Calculated properties

MgZn2O3 in Cm, -1.5% biaxial strain in the (001) plane; DFT-LDA; longest Mg–X distance (X = first-shell neighbor) 1.946 Å; (001) out-of-plane strain 1.749 %
MgHf2O5 in Cmcm, uniaxial [001] strain of +0.75%; GGA-PBEsol; longest Mg–X distance (X = first-shell neighbor) 2.277 Å; mean transverse normal strain -0.153 %
Mg2Zn3O5 in Imm2, -1.5% (010) biaxial strain; r²SCAN; longest Mg–X distance (X = first-shell neighbor) 1.963 Å; (010) out-of-plane strain 1.438 %
MgCd3ZnTe5 in Cm, +2% (001) biaxial strain; r²SCAN; longest Mg–X distance (X = first-shell neighbor) 2.812 Å; (001) out-of-plane strain -2.203 %
MgCd4O5 in Cm, at 2.5 GPa; GGA-PBEsol; longest Mg–X distance (X = first-shell neighbor) 1.990 Å; change in cell volume -2.207 %
Mg3SnSe2Te2 in Pmmm, uniaxial [001] strain of +0.75%; r²SCAN; longest Mg–X distance (X = first-shell neighbor) 2.993 Å; mean transverse normal strain -0.184 %
Mg2GeO2Se2 in Cm, uniaxial [010] strain of -4.5%; GGA-PBEsol; longest Mg–X distance (X = first-shell neighbor) 2.113 Å; mean transverse normal strain 0.427 %
Mg2CuGeO4 in Cm, +0.75% uniaxial strain along [001]; rev-vdW-DF2; longest Mg–X distance (X = first-shell neighbor) 2.152 Å; mean transverse normal strain -0.162 %